Q: What does r2SCAN+rVV10 give for tetragonal Cs6PdAu4H18 (I-42m)?
A: The magnetic moment per atom is 0.00 μ_B/atom.

Task: estimate the DFT (r2SCAN) result for orthorhombic MgB12C2 (Imma).
Answer: magnetic moment per atom 0.00 μ_B/atom

Task: estimate the DFT (r2SCAN) result for orthorhombic Nd2Ti2O5Se2 (Cmmm) (remark: 4f moments left out).
Answer: magnetic moment per atom 0.00 μ_B/atom

Q: What does hybrid DFT (HSE06) give for orthorhombic CaF2 (Pnma)?
A: The magnetic moment per atom is 0.00 μ_B/atom.

Task: estimate the r2SCAN+rVV10 result for CsCaI3 (Pm-3m).
Answer: magnetic moment per atom 0.00 μ_B/atom

Task: estimate the DFT (PBEsol) result for trigonal Y2TcH6 (P-3m1).
Answer: magnetic moment per atom 0.00 μ_B/atom

Q: What does DFT (r2SCAN) give for orthorhombic Ge4Ir6As4S9 (Cmc2_1)?
A: The magnetic moment per atom is 0.00 μ_B/atom.

Task: estimate the r2SCAN+rVV10 result for trigonal CaYbN (P3m1) (remark: the magnetic order is undecided).
Answer: magnetic moment per atom 0.00 μ_B/atom

Q: What does DFT (PBEsol) give for Ca2HgAl2 (I4/mmm)?
A: The magnetic moment per atom is 0.00 μ_B/atom.

Task: estimate the DFT (r2SCAN) result for rhombohedral Ca2OsSiI (R3m).
Answer: magnetic moment per atom 0.00 μ_B/atom

Task: estimate the DFT (r2SCAN) result for hexagonal Mg2Pt3O8 (P6_3mc).
Answer: magnetic moment per atom 0.00 μ_B/atom

Q: What does DFT (r2SCAN) give for hexagonal AlRhO3 (P6_3/mmc)?
A: The magnetic moment per atom is 0.00 μ_B/atom.

Q: What does r2SCAN+rVV10 give for orthorhombic Rb3Ge2I2Br5 (Fmm2)?
A: The magnetic moment per atom is 0.00 μ_B/atom.

Task: estimate the r2SCAN+D4 result for orthorhombic CuC4N3 (Ima2).
Answer: magnetic moment per atom 0.00 μ_B/atom

Experiment gives MnCoGe (P63/mmc) a saturation moment per atom of 0.92 μB (Ni2In type, approximate).
Q: What does DFT (r2SCAN) give for hexagonal MnCoGe (P6_3/mmc)?
A: The magnetic moment per atom is 1.44 μ_B/atom.

Q: What does DFT (r2SCAN) give for monoclinic RbGeCl3 (P2_1/m)?
A: The magnetic moment per atom is 0.00 μ_B/atom.